First-principles data

| crystal | case | theory | remark | ΔE_rxn of O vacancy filling (½N2 reference, charge 0 → -1, EF = EC, negative when favored) [eV] | ΔE_rxn of O vacancy filling (½N2 reference, charge +2 → -1, EF = EC, negative when favored) [eV] |
|---|---|---|---|---|---|
| N_O defect in amorphous InGaZnO4 | O site originally coordinated by Ga (1.81 Å), Zn (2.00 Å) and In (2.10 Å) | HSE06 (relaxed in HSE06) | a learned potential made the glass; not checked against measurements, and a related check on crystals missed; one site in one model | 0.68 | 0.58 |